| Formula | Symmetry | Method | Result |
|---|---|---|---|
| LiSr2PaS5 | Cmc21 | r2SCAN+rVV10 | electric field gradient Vzz at Li 0.162 ×10²¹ V/m²; η of the EFG at Li 0.78; abs(CQ) for Li 0.157 MHz; position of the highest-frequency peak in the lithium NQR spectrum 0.086 MHz; electric field gradient Vzz at Pa 27.4 ×10²¹ V/m²; η of the EFG at Pa 0.49 |
| orthorhombic CaAgNaCl₄ | Imma, #74 | HSE | calculated smallest direct band-gap energy Eg,dir 4.93 eV; calculated Eg (with SOC) 4.86 eV |
| Ho2Al3Si2 | C2/m | r²SCAN | average Bader volume of Ho 16.5 Å³; average Bader volume of Al 16.0 Å³; average Bader volume of Si 24.9 Å³ |
| tetragonal KRbBr₂ | P4/mmm, #123 | r2SCAN+rVV10 | energy separation ΔE to the next valence band 0.00 eV |
| tetragonal Bi₂Sc₂Sr₂S | I4/mmm, #139 | r2SCAN+rVV10 | formation energy -1.3 eV/atom |
| rhombohedral ScPSe₃ | R3̄, #148 | r2SCAN+rVV10 | CIELAB lightness L* 55; a* (CIELAB colour) -3; b* -14; C* (CIELAB color) 14 |
| orthorhombic AgMg₂Sr | Cmcm, #63 | r²SCAN | elastic stiffness C44 13.5 GPa; elastic stiffness C55 30.9 GPa; elastic stiffness C66 22.9 GPa |
| brownmillerite GaMnCa₂O₅ | Pnma, #62 | r2SCAN+U | calculated bandgap energy 0.0 eV |